DFT results

Formula, Space group, Method, C11 [GPa], C12 [GPa], C13 [GPa], C33 [GPa], C44 [GPa]
ZrSnSe₄, "P4̄m2, no. 115", SevenNet-l3i5 (machine-learned potential), 59.83, 76.21, 45.19, 72.46, -14.15
KLiS₂, "P6₃/mmc, no. 194", SevenNet-0 (machine-learned potential), 36.17, 14.07, 14.13, 54.50, -43.84